Simulation summary

monoclinic Lu3GaSiGe3O14 (space group C2/m) by SevenNet-0 (machine-learned potential) (remark: doubtful: the cell and its end members may not have kept one structure) → alloy formation enthalpy from the R-3m parent compounds Lu4SiGe3O14 and Ga4SiGe3O14 -13.21 meV atom⁻¹
monoclinic LuGa3SiGe3O14 (space group C2/m) by PBEsol0 (remark: doubtful: it includes the strain energy of another functional's geometry) → alloy formation enthalpy from the R-3m parent compounds Lu4SiGe3O14 and Ga4SiGe3O14 -0.571 meV atom⁻¹
monoclinic Lu2Ga2SiGe3O14 (space group C2/m) by SevenNet-0 (machine-learned potential) (remark: doubtful: the cell and its end members may not have kept one structure) → alloy formation enthalpy from the R-3m parent compounds Lu4SiGe3O14 and Ga4SiGe3O14 -9.230 meV atom⁻¹